First-principles data

DFT (r2SCAN) predicts that an In atom (bonded to 5 O; to 6 O without the defect; 2.15 Å from the defect) at an O vacancy (charge +2; the missing O was bonded to 3 In and 1 Ga; nearest metals In at 2.2 Å, Ga at 2.4 Å, In at 2.4 Å, In at 2.6 Å and Ga at 3.4 Å) in amorphous InGaZnO4 (remark: not checked against measurements; a learned potential made the glass; without the cell's charged background, about 0.2 eV higher per unit of positive charge; with the core hole its sign may differ) has an initial-state In 1s binding energy relative to the average for indium in the defect-free film of 0.27 eV and an In 1s binding energy shift in the initial-state approximation, relative to the same atom without the defect of 0.39 eV.